First-principles data

- KBi2SbO6 (R3): r2SCAN meta-GGA largest squared coupling factor for thickness-extensional (TE) vibration of a plate 37.6 %, largest longitudinal piezoelectric strain constant d33* 32.7 pC/N, piezoelectric coefficient e33 along the direction of its maximum 2.15 C m⁻², peak longitudinal piezo voltage constant g 167.4 mV m/N, hydrostatic piezoelectric coefficient dh 35.9 pC/N, largest shear piezoelectric strain coefficient in any orientation 28.3 pC/N
- CaTi3Bi4 (Fmmm): r2SCAN meta-GGA RMS Fermi velocity vF,rms 4.03 10⁵ m/s, plasma frequency anisotropy ωp,mid/ωp,min 5.2
- Pb5Al2Te8 (P-3m1), element: Te: r2SCAN, with a core hole average Te 3d5/2 core-electron binding energy (CEBE) in the core-hole approach 572.50 eV, largest Te 3d5/2 core-level shift between any two sites 1.45 eV
- Li2ThSb2 (P-3m1): r2SCAN+rVV10, harmonic r2SCAN-calculated lowest optical vibrational frequency at Γ (minus sign for imaginary modes) 97 cm-1, highest Γ-point phonon frequency without LO-TO splitting (r2SCAN) 313 cm-1, softest cell-doubling zone-boundary phonon in r2SCAN (imaginary frequencies given as negative) 29 cm-1, frequency of the leading phonon instability in r²SCAN (negative, 0 if no mode is unstable) 0 cm-1, maximum phonon wavenumber at the r2SCAN level 342 cm-1, r2SCAN phonon frequency averaged over all modes 178 cm-1